Calculated properties

alpha-cristobalite SiO$_2$ (101) surface carrying 4.9 × 10¹⁴ single silanols/cm², band of the torsion of OH bonded to Hf (one mode per cell) at the reacting site before the step Hf-O-H* + Zr(NMe2)4 → Hf-O-Zr(NMe2)3* + HNMe2 (earlier: HfCl4 binds at O-H and loses Cl as HCl, then H2O replaces the grafted group's Cl with OH, releasing HCl (three times)), 1.6 nm² surface cell
functional: DFT-PBEsol
remark: not checked against measurements; less sure, as it couples to atoms that were held; rough, from few k-points
I$_{IR}$ per cell (in-plane, x + y): 9.2 km/mol